Task: estimate the HSE06 on r²SCAN+rVV10 geometries result for a slab model of the orthorhombic Pbcn HfO2 (100) surface (free-standing, 4 cation layers) (4.9 x 5.7 x 5.2 Å reference cell for hkl, uncovered surfaces) (remark: not checked against measurements; it may have no barrier to the lower form; only metastable).
Answer: surface energy σ (mean of both faces) 1.94 J/m2, relative energy ΔE referenced to monoclinic P21/c bulk 963.9 meV per cation and absolute vacuum-level difference between the two surfaces 0.00 eV